Simulation summary

compound; system; method; remark; enthalpy at 298 K relative to the separated reactants [kJ/mol]
Ta(CH3)2Cl3···Al(CH3)2Cl product complex formed by gas-phase ligand exchange between Ta(CH3)Cl4 and Al(CH3)3; S = 0; ωB97M-V//ωB97X-D3(BJ); not checked against measurements; -100.8
prereaction complex for gas-phase formation of Re(NH2NH)F5 and HF from ReF6 and N2H4 by protonolysis; spin multiplicity 2; PBE0-D3(BJ)//ωB97X-D3(BJ); "not checked against measurements; spin-contaminated; strong spin-orbit coupling is left out"; -72.2
post-reaction complex of the gas-phase protolysis Rh(NH2)2F4 + NH3 → Rh(NH2)3F3 + HF; total spin 3/2; r2SCAN-D4//ωB97X-D3(BJ); not checked against measurements; -64.7
reactant complex of the gas-phase ligand exchange NiCl2 + SiH3N(CH3)2 → Ni(N(CH3)2)Cl + SiH3Cl; triplet electronic state; PBE0-D3(BJ)//ωB97X-D3(BJ); not checked against measurements; -118.1
reactant complex of the gas-phase protolysis Mo((CH3)3CN)2Cl2 + HCOOH → Mo((CH3)3CN)2(HCOO)Cl + HCl; S = 0; ωB97M-V//ωB97X-D3(BJ); not checked against measurements; -44.6
reactant complex of the gas-phase insertion TaH3Cp2 + SiF2 → TaH2(SiHF2)Cp2; S = 0; PW6B95-D3(BJ)//ωB97X-D3(BJ); not checked against measurements; -66.4
intermediate of the gas-phase oxidative addition NbHCp2 + SiH4 → NbH2(SiH3)Cp2; S = 1, with both the original and the newly formed bonds; PW6B95-D3(BJ)//ωB97X-D3(BJ); not checked against measurements; 58.8
reactant adduct of the vapor-phase abstraction step Nb(CH3)3Cl2 + CH3 → Nb(CH3)3Cl + CH3Cl; spin multiplicity 2; ωB97M-V//ωB97X-D3(BJ); not checked against measurements; -0.7
product complex of the gas-phase ligand exchange TiCpCl3 + AlH3 → TiHCl3 + AlH2Cp; S = 0; PBE0-D3(BJ)//ωB97X-D3(BJ); not checked against measurements; -5.9
MoO2(CH3)Cl···Ga(CH3)2Cl product complex formed by gas-phase ligand exchange between MoO2Cl2 and Ga(CH3)3; S = 0; r2SCAN-D4//ωB97X-D3(BJ); not checked against measurements; -96.5
RuHCl3···Al(CH3)2Cl product complex formed by gas-phase ligand exchange between RuCl4 and AlH(CH3)2; S = 0; r2SCAN-D4//ωB97X-D3(BJ); "not checked against measurements; a ground state's spin is unsure; spin-contaminated"; -252.2
prereaction complex for gas-phase formation of BCl2NHC(CH3)3 and HCl from BCl3 and (CH3)3CNH2 by protonolysis; S = 0; r2SCAN-D4//ωB97X-D3(BJ); not checked against measurements; -105.7
prereaction complex for gas-phase formation of Sn(OOH)Cl and HCl from SnCl2 and H2O2 by protonolysis; S = 0; ωB97M-V//ωB97X-D3(BJ); not checked against measurements; -67.9
Ga(CH3)F2···In(CH3)2F product complex formed by gas-phase ligand exchange between GaF3 and In(CH3)3; S = 0; ωB97M-V//ωB97X-D3(BJ); not checked against measurements; -258.8
pre-reaction complex of the gas-phase ligand exchange Al(CH3)2Cl + SiH(CH3)3 → AlH(CH3)2 + SiCl(CH3)3; S = 0; PW6B95-D3(BJ)//ωB97X-D3(BJ); not checked against measurements; -41.7
reactant complex of the gas-phase ligand exchange Ir(Me-amd)(CO)2 + Al(CH3)3 → Ir(CH3)(CO)2 + Al(Me-amd)(CH3)2; "singlet; Me-amd: N,N'-dimethylacetamidinate"; ωB97M-V//ωB97X-D3(BJ); not checked against measurements; -93.1
reactant complex of the gas-phase protolysis MoH2(EtCp)2 + HI → MoH(EtCp)2I + H2; S = 0; PBE0-D3(BJ)//ωB97X-D3(BJ); not checked against measurements; -41.2
reactant complex of the gas-phase protolysis Hf(N(CH3)2)3Cp + CH3OH → Hf(N(CH3)2)2(CH3O)Cp + HN(CH3)2; S = 0; ωB97M-V//ωB97X-D3(BJ); not checked against measurements; -31.7
the product complex of the gas-phase protolysis Rh(EtCp)(cod) + HI → Rh(cod)I + EtCpH; "singlet; EtCpH: 1-ethylcyclopentadiene, cod: 1,5-cyclooctadiene"; ωB97M-V//ωB97X-D3(BJ); not checked against measurements; -41.1
an intermediate of the gas-phase reaction CoCp2 + Si(OH)3(Si(OH)3) → Co(Si(OH)3)Cp + Si(OH)3(cyclo[CHCHCHCHCH]); "doublet, whose only reacting bonds are the old Co-C and the new Co-Si; second reactant: a molecular model of an oxygen vacancy, which is an Si-Si bond; surface modeled: silica"; PW6B95-D3(BJ)//ωB97X-D3(BJ); not checked against measurements; 45.6
prereaction complex for gas-phase formation of Mo(NH2)3Cl2 and HCl from Mo(NH2)2Cl3 and NH3 by protonolysis; spin multiplicity 2; PBE0-D3(BJ)//ωB97X-D3(BJ); not checked against measurements; -85.0
the reactant complex of the gas-phase protolysis MoO2(acac)2 + HCOOH → MoO2(HCOO)(acac) + Hacac; "singlet; Hacac: acetylacetone (enol), acac: acetylacetonate"; ωB97M-V//ωB97X-D3(BJ); not checked against measurements; -49.5
product complex of the gas-phase protolysis Pt(CH3)3Cp + N2H4 → Pt(NH2NH)(CH3)3 + CpH; S = 0; r2SCAN-D4//ωB97X-D3(BJ); not checked against measurements; 47.7
Ti(C2H5)Cl3···Al(C2H5)2(CH3) product complex formed by gas-phase ligand exchange between Ti(CH3)Cl3 and Al(C2H5)3; S = 0; PBE0-D3(BJ)//ωB97X-D3(BJ); not checked against measurements; -49.3